Calculated properties

formula, space group, case, method, remark, average electron effective mass [m0]
Cs2PbTe2, "Ibam, orthorhombic", -, hybrid DFT (HSE06), doubtful, 1.11
Zn2LaBiO6, "R-3, rhombohedral", shear strain of +1.8% between the [11-20] and [1-100] directions, hybrid DFT (HSE06), -, 0.45
orthorhombic barium silicide, -, (010) plane strained biaxially by -1.5%, DFT (PBEsol), -, 0.32
Zn2GaPN4, "I-4, tetragonal", -, DFT (PBEsol), -, 0.30